orthorhombic AlZn2PdPt2Ti3 (space group Amm2), neutral Pt-on-Zn antisite, 27-atom simulation cell, with respect to the elemental phases; BEEF-vdW (remark: doubtful: it includes the strain energy of another functional's geometry); formation energy -0.71 eV
rhombohedral Bi2AuSb (space group R-3m), neutral vacant Bi site, 28-atom simulation cell, with respect to the elemental phases; r2SCAN+SOC (remark: doubtful: it includes the strain energy of another functional's geometry); formation energy 0.93 eV
orthorhombic TiZrHf2N2 (space group Amm2), neutral Hf-on-Zr antisite, 24-atom simulation cell, with respect to the elemental phases; HSE (remark: doubtful: it includes the strain energy of another functional's geometry); formation energy 0.11 eV
trigonal HgCd2MgS4 (space group P3m1), neutral S-on-Hg antisite, 32-atom simulation cell, with respect to the elemental phases; PET-OMat-S (machine-learned potential); formation energy 1.52 eV
Hf3WAl8 (space group Cm), neutral Hf vacancy (next to 12 Al and 4 Hf), 36-atom cell, from the pure elements; optB88-vdW (remark: doubtful: it includes the strain energy of another functional's geometry); formation energy 2.79 eV
orthorhombic PdLa3 (space group Cmcm), neutral vacant La site (14-fold site), 24-atom cell, Pd-rich growth conditions; optB88-vdW (remark: doubtful: it includes the strain energy of another functional's geometry); formation energy 1.22 eV
Cd3ZnSn2O8 (space group Imm2), neutral Zn-on-Cd antisite (6-fold site), 28-atom cell, from the pure elements; MACE-MPA-0 (machine-learned potential); formation energy -0.74 eV
monoclinic Sn3Ge12Si (space group Pm), neutral Ge-on-Sn antisite (next to 4 Ge), 32-atom simulation cell, with respect to the elemental phases; GGA-PBEsol; formation energy -0.03 eV
Ti4RuNi3Si4 (space group Pm), neutral Si vacancy (site 4 of 4), 24-atom cell, from the pure elements; GGA-PBEsol; formation energy 3.87 eV
tetragonal Ir2CaSiGe (space group P4/nmm), neutral Ir-on-Ge antisite, 30-atom simulation cell, with respect to the elemental phases; GGA-PBEsol; formation energy 1.17 eV
monoclinic Ni5Ir3Si8 (space group Cm), neutral vacant Si site (site 5 of 6), 32-atom simulation cell, with respect to the elemental phases; PET-OMat-S (machine-learned potential); formation energy 2.33 eV
SrAgIn2Sn (space group I4mm), neutral Ag interstitial, 25-atom cell, from the pure elements; PET-OMat-S (machine-learned potential); formation energy 1.03 eV
orthorhombic AlGaCuHf (space group Pmmm), neutral Cu-on-Ga antisite, 32-atom simulation cell, with respect to the elemental phases; HSE (remark: doubtful: it includes the strain energy of another functional's geometry); formation energy 1.00 eV
MnFeSi2 (space group P4/mmm), neutral Mn-on-Fe antisite, 32-atom cell, from the pure elements; GGA-PBEsol; formation energy 0.42 eV
tetragonal NbTi4CN4 (space group I4/mmm), neutral vacant Ti site (next to 6 N), 50-atom simulation cell, with respect to the elemental phases; HSE (remark: doubtful: it includes the strain energy of another functional's geometry); formation energy 2.77 eV
H3CuZnO3Cl (space group P21/m), neutral O vacancy (site 1 of 2), 36-atom cell, from the pure elements; HSE (remark: doubtful: it includes the strain energy of another functional's geometry); formation energy 3.81 eV